Simulation summary

Calculations on Na_{i}–Ge_{Si} in α-quartz SiO2 (M_tot = 1 μ_B at q = 0, M_tot = 0 μ_B at q = -1, metastable state at q = -1) with hybrid DFT (HSE06) (remark: one charge is never the lowest (negative U); such energies were too low in their lab check) yield a vertical emission energy if radiative (electron capture at charge 0) of 0.56 eV, a vertical photoionization energy (electron release from charge -1) of 4.21 eV, a vertical emission energy if radiative (hole capture at charge -1) of 3.61 eV and a vertical photoionization energy (hole release from charge 0) of 7.27 eV. Calculations on H_{i}–Si_{C} in 4H-SiC (cubic-like C lattice site (k), N↑ − N↓ = 0 at charge +1 and 1 at charge 0 (moments in μB), local-minimum but not lowest-energy structure at charge 0) with HISS (remark: one charge is never the lowest (negative U); such values missed their lab check) yield a vertical emission energy if radiative (electron capture at charge +1) of 0.31 eV, a vertical photoionization energy (electron release from charge 0) of 1.95 eV, a vertical emission energy if radiative (hole capture at charge 0) of 1.73 eV and a vertical photoionization energy (hole release from charge +1) of 3.37 eV.